Simulation summary

## Ge3Y2Zn6 (#189), (10-10) face, t_film = 12.9 Å
DFT-PBEsol results
work function: 3.9 eV

## CoNi3Pd3 (#160), (11-20) face, t_film = 3.9 Å
DFT-r2SCAN results
work function: 4.5 eV

## GaGe2Hf3Ir3 (#189), (10-10) face, t_film = 11.3 Å
DFT-HSE06 results
work function: 4.1 eV

## SnAsTe3 (R3m), sheet, 1 layer
DFT-HSE06 results
work function: 5.0 eV

## BaRuY3, (001)-oriented slab, roughly 13 angstroms thick, using the ordered phase's crystallographic axes, outermost barium atoms replaced by calcium
DFT-PBEsol results
work function: 3.0 eV

## AsSc4Te4 (#12), (010) face, t_film = 4.0 Å
DFT-HSE06 results
work function: 4.0 eV

## AgCu (#166), (11-20) face, t_film = 6.9 Å
DFT-r2SCAN results
work function: 4.2 eV

## LaPt2SiZn (#129), (100) face, t_film = 6.3 Å
DFT-HSE06 results
work function: 3.7 eV

## AsSe3Ti3 (#176), (11-20) face, t_film = 9.8 Å
rMS-RPBEl results
work function: 4.2 eV

## Au4Rh, (101)-oriented slab, ≈10-Å-thick layer, film plane {531} in the underlying cubic frame
DFT-HSE06 results
work function: 5.3 eV

## CoSn8 (P-62m), (10-10) surface, 13.9 Å film
DFT-PBEsol results
work function: 4.3 eV

## CaCu2Mg2 (#36), (010) face, t_film = 9.0 Å
DFT-PBEsol results
work function: 3.4 eV